First-principles data

[DFT-PBEsol] Sr2ZnO2I2 (space group C2/m, No. 12), Sb dopant on a Zn site, 1 out of 6 (remark: doubtful): theoretical largest Eg near the Fermi energy = 1.132 eV
[DFT-HSE06] Ca2SnO4 (space group Pbam, No. 55), Bi dopant on a Ca site, 1 out of 8: theoretical largest Eg near the Fermi energy = 3.467 eV, theoretical E_LUMO − E_HOMO = 0.000 eV [expt.: undoped Ca2SnO4 (Pbam): band gap = 5.05 eV]